Simulation summary

1. HfP2O6ClF in P3m1, no. 156: SCAN+rVV10 (remark: doubtful: the cell and its end members may not have kept one structure) HfP2O6F2–HfP2O6Cl2 mixing energy (P-3m1 endmembers as reference) -2.504 meV/atom